## Al$_{3}$Nb (niobium trialuminide) (space group I4/mmm), complex formed by the Nb vacancy and an interstitial H atom, D022 structure
RPBE results
remark: not checked against measurements
formation energy above that of the most favorable H site, at the Al-rich extreme where the formation energy of a native defect falls to zero: 0.00 eV
formation energy above that of the most favorable H site, at the Nb-rich extreme where the formation energy of a native defect falls to zero: 2.57 eV
formation energy relative to the most stable H site, at the midpoint of the chemical potential range: 1.14 eV